## MgAu2AgAl2 in P-3m1
hybrid DFT (HSE06) results
N(E) within ~0.2 eV of E_F: 0.209 states/eV per atom